Simulation summary

A Ga atom (bonded to 4 O; 2.94 Å from the defect) at interstitial H (charge +1; as a hydroxyl; nearest metals Zn at 2.3 Å, Zn at 2.4 Å, In at 2.6 Å, Zn at 2.7 Å and Ga at 2.9 Å) in amorphous InGaZnO4 of low density (4.75 g/cm³) was studied in HSE06 on r2SCAN geometries (remark: such values missed their lab check; a learned potential made the glass), where its ⁷¹Ga quadrupolar coupling constant C_Q equals -19.5 MHz. Within LAK on r2SCAN geometries, a Ga atom (with a share of the trapped electrons; neighbours O at 1.97, 1.99, 1.99, 2.11 and 2.24 Å; nearest metal Ga at 2.67 Å; 1.61 Å from the defect) at an O vacancy (charge 0; the missing O was bonded to 3 Ga; nearest metals Ga at 1.5 Å, Ga at 1.6 Å, Ga at 2.2 Å, Ga at 3.4 Å and Ga at 3.5 Å) in amorphous-phase Ga2O3 (remark: such values missed their lab check; a learned potential made the glass; the sign means little, as η is near 1) is found to have a ⁷¹Ga quadrupolar coupling constant C_Q of -13.0 MHz and an EFG asymmetry parameter η of 0.82.